First-principles data

the reaction AlH3(N(CH3)3)* → AlH2(N(CH3)3)* + H* on Al-terminated RuAl(100) was studied in rev-vdW-DF2, where its Al–H distance in the transition state, breaking bond equals 3.76 Å, its abs(ν_imag) at the TS, rigid slab equals 232 cm-1, its q_ads(TS), net Bader charge equals -0.64 e and its ZPE(TS) − ZPE(reactant state) equals -0.10 eV. Within rev-vdW-DF2, Ti on W's site beside O on Se's site in free-standing monolayer 2H-WSe2 is found to have an equilibrium charge state at midgap of -1 e. Within PBEsol (partly with r2SCAN force constants) + T-matrix and Boltzmann transport, a chlorine-on-phosphorus substitution in zinc-blende BP (1E20 defects/cc, defect charge +2, free-carrier scattering off) (remark: the same calculation in r2SCAN missed its lab check on dopants that give free carriers; from a small supercell, whose images affect the defect strongly) is found to have a lattice thermal conductivity at 300 K with defect scattering from the mass difference only of 478 W/(m K) and a lattice thermal conductivity κL at 300 K including only the force-constant perturbation of the defect of 183 W/(m K). An O atom (bonded to 2 Ga and 1 Zn; 1.99 Å from the defect) at interstitial H (charge -1; as a hydroxyl; nearest metals Ga at 2.4 Å, Zn at 2.5 Å, Ga at 2.8 Å, Ga at 2.9 Å and In at 3.0 Å) in amorphous In-Ga-Zn-O (In:Ga:Zn = 4:2:3) was studied in r²SCAN (remark: not checked against measurements; a learned potential made the glass; it may ionize in a larger cell; metals trap two of the electrons, and in HSE06 such forms are almost never as stable as charge +1; includes a lasting rearrangement of the glass; without the cell's charged background, about 0.2 eV higher per unit of positive charge; with the core hole its sign may differ), where its ΔEB(O 1s, initial state) with respect to the pristine-film O average equals 0.17 eV and its ΔEB(O 1s, initial state) with respect to the same site in the defect-free cell equals 0.29 eV. Within B2GP-PLYP-D3(BJ)//ωB97X-D3(BJ), the gas-phase dissociative ionization e⁻ + Mo(NtBu)2F2 → Mo(NtBu)2F + F⁺ + 2 e⁻ (remark: not checked against measurements) is found to have a thermochemical onset at 0 K of 23.06 eV. Within ωB97M-V//ωB97X-D3(BJ), gaseous YF (name: yttrium monofluoride) (remark: more diffuse functions might bind the anion more) is found to have an Y 4d weight in the excess-electron MO of the relaxed anion of 84 %, a fraction of the relaxed anion's excess-electron orbital outside the occupied free-atom shells of 16 % and a r_rms (added-electron orbital, anion at its optimized geometry) of 1.9 Å. The etch step (*N)3Si(NH2) + HF(g) → (*N)3SiF + NH3(g) (HF replacing NH2) on amorphous Si₃N₄ slab bearing 4.3 NH₂ and 4.3 NH per square nanometer of surface (Si site with initial Si-N bond lengths of 1.73, 1.73, 1.79 and 1.79 Å, cleavage of the 1.73 Å bond, 1.16 nm² surface cell) was studied in transition-state theory on RPBE//r2SCAN+rVV10 (remark: r2SCAN+rVV10 missed its lab check on barriers; its edge-sharing tetrahedra may be unusually reactive; one patch of a glass that a learned potential made; one site of one small amorphous model; the surface is metastable, as it has a lower form), where its log₁₀ of the barrier-crossing rate (s⁻¹ per free site) from the gas phase at 250 °C and 1 Torr equals -3.0, its log₁₀ of the barrier-crossing rate (s⁻¹ per free site) from the gas phase at 600 °C and 1 Torr equals -0.9, its log10 of the elementary-step rate constant in s⁻¹ from the adsorbed state at T = 25 °C equals -7.2, its log10 of the elementary-step rate constant in s⁻¹ from the adsorbed state at T = 250 °C equals 1.2 and its log10 of the elementary-step rate constant in s⁻¹ from the adsorbed state at T = 600 °C equals 5.6. The etch step *Ru + *O → RuO(g) (the Ru is an adatom, and takes O from the terrace) on Ru(0001) with 1.0 O per nm² on its terrace (1.01 nm² cell) was studied in r2SCAN+rVV10, where its transition-state Bader charge of the reacting O atom equals -0.94 e. the oxygen vacancy after NH addition in the near-interface region of an all-amorphous SiO₂-on-InGaZnO₄ stack (model #2) (1.7 Å into the a-SiO₂ from interface 1) was studied in HSE (remark: one site in one model), where its net magnetic moment (spin only) in charge state +2 equals 0.00 μ_B. Within HSE06 (relaxed in HSE06), O_i in a-Ga-Zn-O (Ga:Zn = 5:1) (at a site where it rests at charge 0 as a peroxide ion, with O bonded to Ga at 1.89 Å, and O bonded to Ga at 1.93 Å, Ga at 1.96 Å) (remark: a learned potential made the glass; not checked against measurements, and a related check on crystals missed; one site in one model) is found to have an Ec − ε(0/-) of 0.75 eV, an Ec − ε(-/2-) of 1.90 eV, an ε(0/2-) − Ev of 2.02 eV, an ε(0/-) − Ev of 2.59 eV and an ε(-/2-) − Ev of 1.45 eV. The reaction Ru(EtCp)2 → C14H17Ru* + H* (by C-H scission, on the surface's metal atoms; Ru(EtCp)2 = bis(ethylcyclopentadienyl)ruthenium) at a full inhibitor layer of N,N-dimethylaniline (bound by PhNMe2 → C8H10N* + ½ H2; 2.2 per nm²) on bare TiN(100) slab (slab cell with a surface area of 1.78 nm²) was studied in rev-vdW-DF2//r2SCAN+rVV10 (remark: not checked against measurements; a higher saddle may lie on the way; its electronic state is in doubt), where its ETS − EIS, with the adsorbed state as initial state (IS) equals 3.29 eV. Within rev-vdW-DF2//r2SCAN+rVV10, the reaction C2H5O* + H2O → EtOH + OH* at a full inhibitor layer of ethanol (bound by EtOH → C2H5O* + ½ H2; 6.7 per nm²) on bare W(110) (1.48 nm² cell) (remark: r2SCAN+rVV10 missed its lab check on layers' densities and losses) is found to have a transition-state energy referenced to the reactants at infinite separation of -0.34 eV and a ΔEr for non-interacting reactants going to non-interacting products of -0.47 eV. Within PBEsol on rescaled r2SCAN geometries, a freestanding 0.72-nm-thick (100)-oriented thin film of Cu (Fm3̄m) (4-atomic-layer slab, ordered F adsorption on the top side at a coverage of 7.8 × 10¹⁴ atoms/cm²) (remark: not checked against measurements) is found to have a surface binding energy per adsorbed F atom with respect to ½ F₂ (negative if favourable, not ZPE-corrected) of -2.98 eV. Within DD-PBE0 + transition-state theory with r2SCAN prefactors, interstitial H₂ in an amorphous In–Ga–Zn oxide with atomic ratio In:Ga:Zn = 3:1:2 (mean over sites beside voids) (remark: a learned potential made the glass; not checked against measurements) is found to have a log10(Γ/s⁻¹) for H₂ site-to-site hopping via the lowest barrier, q = 0, T = 100 °C of -1.0, a log10(Γ/s⁻¹) for H₂ site-to-site hopping via the lowest barrier, q = 0, T = 250 °C of 2.7 and a log10(Γ/s⁻¹) for H₂ site-to-site hopping via the lowest barrier, q = 0, T = 400 °C of 4.8. HF adsorbed on Si(111), with one Cl on each top Si atom (coverage 0.87 per nm², intact) was studied in RPA+rSE@PBEsol//r2SCAN+rVV10 (remark: not checked against measurements), where its adsorption energy (negative if bound) equals -0.15 eV. the reaction Al(N(CH3)2)2(CH3)* → Al(N(CH3)2)2* + CH3* on Al-terminated Al3Ta(110) was studied in r2SCAN+rVV10//rev-vdW-DF2 (remark: the same calculation in rev-vdW-DF2 missed its lab check), where its reaction barrier measured from the adsorbed reactant equals 1.18 eV and its apparent activation energy relative to the gas-phase reactant equals -1.92 eV. Within PBE0-D3(BJ)//ωB97X-D3(BJ), F atom loss from gaseous TiHF₂ to form TiHF (remark: not checked against measurements) is found to have a D_0 of 6.24 eV. The reaction GeH2(g) + H* → GeH3* (insertion in a surface bond) at a surface Ge atom on H-covered Ge(110) (1.36 nm² cell) was studied in ωB97M-V//r2SCAN+rVV10 with a CCSD(T) cluster correction (remark: not checked against measurements), where its surface reaction barrier from the adsorbed reactant, E_act equals 0.10 eV, its apparent barrier referenced to separated reactants equals -0.63 eV and its activation energy of the reverse reaction equals 1.57 eV. ZrI3 adsorbed on Si-terminated ZrSi2(021) (axes c < a < b) was studied in rev-vdW-DF2, where its shortest Zr–Si bond length between adsorbate and surface equals 2.63 Å, its minimum Zr(ads)-Zr(surf) bond distance equals 3.35 Å, its shortest I–Zr bond length between adsorbate and surface equals 3.20 Å and its largest Zr-I bond length inside the adsorbate equals 2.88 Å. Within r2SCAN+rVV10, a slab model of the monoclinic HfO₂ (1̄11) surface (P21/c, free-standing, 6 cation layers) (clean surfaces, 2 In substituting for Hf and 1 O vacancy per 44 Å² cell, dopants in the surface cation layer) (remark: not checked against measurements) is found to have a solution energy (taking up bixbyite In2O3 and giving off monoclinic HfO2) of 0.056 eV per In and a change in vacuum-level offset upon doping (face nearer the dopants minus far face) of -0.63 eV. Within harmonic transition-state theory on RPBE//rev-vdW-DF2, the reaction Ir(acac)3* + O* → Ir(CH3C(O)CC(CH3)O)(acac)2* + OH* on Ir(111) precovered with 5.0 O per nm² (1.61 nm² cell, acac: acetylacetonate) (remark: the barrier may be too high, as the path starts above the reactants' lowest state; may be too fast, as any rise to the separated fragments isn't counted) is found to have a log10 of the forward rate constant in s⁻¹ at 200 °C, per site at unit coverages of 9.5, a log10 of the forward rate constant in s⁻¹ at 300 °C, per site at unit coverages of 10.2 and a log10 of the forward rate constant in s⁻¹ at 400 °C, per site at unit coverages of 10.8. substitutional Pt on the Mo site with an adjacent H adatom in freestanding single-layer 2H-MoS₂ was studied in rev-vdW-DF2, where its equilibrium charge state at midgap equals 0.00 e. Within PBE0-D3(BJ)/SMD//B3LYP-D4 with no outer waters, the aqueous conversion of [Ni(OH)(H2O)5]⁺ (octahedral, triplet) to [Ni(OH)(H2O)4]⁺ (square pyramidal, triplet) (balanced by liquid water) (remark: not checked against measurements) is found to have a ΔG° at 25 °C of 16.4 kJ mol⁻¹. Within r²SCAN, a Zn atom (bonded to 4 O; 2.50 Å from the defect) at interstitial H (charge -1; as a hydroxyl; nearest metals In at 2.2 Å, Zn at 2.4 Å, Zn at 2.5 Å, In at 2.5 Å and In at 2.9 Å) in amorphous In-Ga-Zn-O (In:Ga:Zn = 5:1:6) (remark: not checked against measurements; a learned potential made the glass; metals trap two of the electrons, and in HSE06 such forms are almost never as stable as charge +1; includes a lasting rearrangement of the glass; without the cell's charged background, about 0.2 eV higher per unit of positive charge; with the core hole its sign may differ) is found to have a ΔEB(Zn 1s, initial state) with respect to the pristine-film Zn average of 0.17 eV and a ΔEB(Zn 1s, initial state) with respect to the same site in the defect-free cell of 0.18 eV. Within LAK ΔSCF on r2SCAN geometries, an O atom (bonded to 3 Hf at 2.05 to 2.25 Å; 2.8 Å from the defect's centre; 4.3 Å into the amorphous HfO2 from the electrode's outer plane) at N on O's site (2.0 Å into the amorphous HfO2 from the electrode's outer plane) in a stack of TiN(001)/a-HfO₂/a-SiO₂/TiN(001) with 1.7 nm⁻² of excess O (remark: atoms' shifts narrowly missed their lab check; one small model of the interface) is found to have a ΔEB(O 1s) relative to the same atom in the defect-free system of -0.18 eV. Within HSE06-D3(BJ)//r2SCAN+rVV10, bis(ethylcyclopentadienyl)ruthenium adsorbed on a full inhibitor layer of trimethoxy(propyl)silane (bound by Si(nPr)(OMe)3 + H* → SiC5H13O2* + CH4O; 2.5 per nm²) on amorphous HfO₂ with 6.7 OH/nm² (slab cell with a surface area of 1.19 nm²) (remark: not checked against measurements; one patch of a glass that a learned potential made) is found to have a ΔE_ads for the molecularly adsorbed state (negative = stable) of -0.74 eV. Hydrogen at an interstitial site in Nb₂N (P3̄1m) (minimum-energy configuration, H uptake from H₂ gas) was studied in PBEsol on rescaled r2SCAN geometries (remark: not checked against measurements), where its heat of solution without zero-point correction equals -0.26 eV and its ZPE-corrected solution energy (ZPE from r2SCAN) equals -0.24 eV. Within r²SCAN, a missing aluminum atom in CuAl₂ (I4/mcm) is found to have a relaxation volume V_rel calculated with a supercell of 192 lattice sites of -3.9 Å³ and a d_min(vacancy–Cu) of 2.59 Å. Within GGA-PBEsol, Ni-Si divacancy in NiSi2 (Fm-3m) (remark: not checked against measurements; which defect holds an off-stoichiometry is unsure) is found to have a binding energy (energy released on pairing) for 2 × Si vacancy and Si on Ni's site of 0.79 eV. Within scalar-relativistic r2SCAN, an isolated pair of neutral K and W atoms (lowest electronic state found) is found to have an excitation energy from the lowest to the next electron configuration found at 1.2 Å of 0.73 eV, an excitation energy from the lowest to the next electron configuration found at 1.3 Å of 0.49 eV, an excitation energy from the lowest to the next electron configuration found at 1.4 Å of 0.34 eV, an excitation energy from the lowest to the next electron configuration found at 1.5 Å of 0.01 eV, an excitation energy from the lowest to the next electron configuration found at 1.6 Å of 0.16 eV and an excitation energy from the lowest to the next electron configuration found at 1.8 Å of 0.29 eV. A lead-on-gallium substitution in beta-Ga₂O₃ (minimum-energy configuration at every charge state) was studied in r²SCAN (remark: not checked against measurements), where its algebraically smallest eigenvalue of Pij, the elastic dipole tensor, in the +1 charge state with EF at the valence-band edge (positive if the crystal expands) equals 10.5 eV, its intermediate principal value of the force dipole tensor (elastic dipole, positive for dilation of the crystal) in the +1 charge state, EF at the valence band top equals 12.4 eV and its largest principal value of the elastic dipole tensor in charge state +1 with the Fermi level at the VBM (positive for lattice expansion) equals 14.6 eV. Within r2SCAN+rVV10, pyridine adsorbed on amorphous SiO2 with 4.1 Si-CH3 per nm² (molecular adsorption, coverage 0.69 nm⁻²) (remark: one small patch, and a learned potential made the glass) is found to have a q_ads (Bader, net) of 0.02 e and a vacuum level shift ΔE_vac due to adsorption of 0.24 eV.